| Crystal | Symmetry | System | Theory | Remark | Result | measured |
|---|---|---|---|---|---|---|
| Ta2NbGe6 | #21 | - | LDA | - | D(E) averaged from about 0.2 eV below to about 0.2 eV above E_F 0.379 states/eV per atom | - |
| PdCuSnBi | #156 | at the lattice parameters of AuCuSnBi | r2SCAN | doubtful | avg. Fermi velocity v_F 9.193 10⁵ m/s | - |
| HfSi2CGe2 | #8 | - | PBE | - | atomic volume 18.2 A^3/atom | - |
| BiPb2NbO6 | Pmm2 | - | MACE-MPA-0 (machine-learned potential) | - | lowest optical phonon frequency at Γ (imaginary shown as negative) -118.4 cm⁻¹ | - |
| α-Ga4GeO8 | #12 | (010) in-plane biaxial strain of -1% | PBEsol | - | effective mass of electrons 0.26 m₀ | - |
| CdSnO3 (cadmium metastannate) | #29 | - | PBEsol | - | lattice parameter a 5.410 angstrom; unit-cell parameter b 8.369 angstrom; unit-cell parameter c 5.500 angstrom; density 7.446 g/cm³; mean NN distance 2.102 angstrom | CdSnO3 (perovskite type, Pnma): density = 7.615 g/cm³ (X-ray cell volume) |
| rutile vanadium dioxide | - | - | MACE-MPA-0 (machine-learned potential) | - | elastic stiffness c44 84.99 GPa; ν_VRH 0.321 | - |
| SiO2 (silica) | #5 | (001) in-plane biaxial strain of -1.5% | non-SCC DFTB (tight binding) | - | strain energy per atom 2.657 meV/atom; mean in-plane normal stress in the tension-positive convention -1.756 GPa | - |
| TaNbMo2Ni12 | Pmm2 | -2.25% biaxial strain in the (001) plane, other dimensions held | LDA | doubtful | strain energy per atom 24.01 meV/atom | - |
| Ag3Cu3Sb2 | #25 | - | LDA | - | E_form 0.12 eV/atom | - |
| TiSn2S2Se4 | #156 | - | LDA | doubtful: it includes the strain energy of another functional's geometry | E_form -0.67 eV/atom | - |
| Zr2WSiO8 | #160 | - | PBEsol | doubtful: a missing or small moment may come from starting with too little spin, or none | calculated band-gap energy 0.00 eV | - |